compound, space group, system, method, mean initial-state Te 3d5/2 core-level binding energy [eV], range of initial-state Te 3d5/2 binding energies across sites [eV]
Sb6Te13, "P-3m1, no. 164", element: Te, "r2SCAN, initial state alone", 572.15, 1.92